Computed values

We ran PET-MAD, on structures that it relaxed and DFT didn't on SnMnLi₂O₄(100) (I4̄m2) (remark: on (100), N next to Mn, H to Sn) and found that its MLIP energy of adjacent coadsorbed NH₃ fragments (MLIP-relaxed structures) is 0.14 eV.